{"formula": "Ni3Sn", "sg": "I4/mmm", "xc": "r2SCAN", "G [GPa]": 68, "Young's modulus [GPa]": 181}
{"formula": "chalcopyrite cadmium germanium arsenide", "xc": "r2SCAN+rVV10", "formation energy [eV/atom]": -0.1, "measured": "formation enthalpy -64.8 kJ/mol"}